Formula, Symmetry, System, Method, Result
Cd1 Te2 Zn1, "R3m, rhombohedral", "+2.25% shear, axes [1-100] and [0001]", DFT (PBEsol), strain energy E_s 0.769 meV atom⁻¹; tangential stress 0.349 GPa
Au1 I2 Tl1, "C2/m, monoclinic", under uniaxial strain of +0.5% in the [001] direction, SCAN+rVV10, strain energy E_s 0.037 meV atom⁻¹; uniaxial stress (tension positive) 0.072 GPa
GaBAs2, R3m, +0.5% biaxial strain in the (10-10) plane, r2SCAN meta-GGA, strain energy E_s 0.596 meV atom⁻¹; mean in-plane stress σ_∥ (positive = tensile) 1.120 GPa
B2 F10 Li3 Na1, "C2/m, monoclinic", biaxially strained by -0.5% in the (001) plane, PET-OMat-S (machine-learned potential), strain energy E_s 0.143 meV atom⁻¹; mean in-plane stress σ_∥ (positive = tensile) -0.412 GPa
Cu4 K1 Nb2 S8 Tl1, "Pm, monoclinic", "under biaxial strain of +2% in the (100) plane, other dimensions fixed", DFT (PBEsol), strain energy E_s 2.265 meV atom⁻¹; mean in-plane stress σ_∥ (positive = tensile) 0.733 GPa
2H-SiC, "P6_3mc, hexagonal", under uniaxial strain of +1.2% in the [1-100] direction, DFT (PBEsol), strain energy E_s 2.103 meV atom⁻¹; uniaxial stress (tension positive) 5.635 GPa
Al5 P3 Sb2, "R3m, rhombohedral", biaxially strained by -4.5% in the (10-10) plane, HSE06 hybrid DFT, strain energy E_s 48.09 meV atom⁻¹; mean in-plane stress σ_∥ (positive = tensile) -7.597 GPa
Ca2 S1 Se1, "R-3m, rhombohedral", biaxially strained by -1.5% in the (0001) plane, PET-OMAD-S (machine-learned potential), strain energy E_s 3.428 meV atom⁻¹; mean in-plane stress σ_∥ (positive = tensile) -1.568 GPa
Al2 B1 P3, "P3m1, trigonal", under uniaxial strain of +2% in the [0001] direction, r2SCAN meta-GGA, strain energy E_s 4.823 meV atom⁻¹; uniaxial stress (tension positive) 4.423 GPa
scheelite-type CaMoO4, I41/a, +1% biaxial strain in the (001) plane, r2SCAN meta-GGA, strain energy E_s 1.388 meV atom⁻¹; mean in-plane stress σ_∥ (positive = tensile) 1.671 GPa
TiO2-II, Pbcn, +3.6% shear strain between [001] and [100], rigid-ion Morse (force field), strain energy E_s 5.603 meV atom⁻¹; tangential stress 4.793 GPa
Ca1 In2 O4, "Cmcm, orthorhombic", biaxially strained by +0.5% in the (100) plane, r2SCAN+D4, strain energy E_s 0.651 meV atom⁻¹; mean in-plane stress σ_∥ (positive = tensile) 1.652 GPa